First-principles data

## bare TiN(100), I atom (in H2ISi; bonded to Si, and to Ti of the surface) of the adsorbed product of the step SiH2I2 → SiH2I* + I*, coverage 0.86 per nm²
r²SCAN+rVV10 results
remark: the program warned about the relaxation's electronic state; the product may have lower forms
bond length I-Si: 2.62 Å
bond length I-Ti (to the surface): 3.01 Å
height above the adsorbate-free surface's top heavy atom: 2.9 Å

## bare anatase TiO2(101), I atom (in H2ISi; bonded to Si, and to Ti of the surface) of reacted SiH2I2 (split into H2ISi (on O and Ti) and I (on Ti)), coverage 0.86 per nm²
r²SCAN+rVV10 results
remark: other products may be lower
bond length I-Si: 2.48 Å
bond length I-Ti (to the surface): 3.22 Å
height above the adsorbate-free surface's top heavy atom: 2.2 Å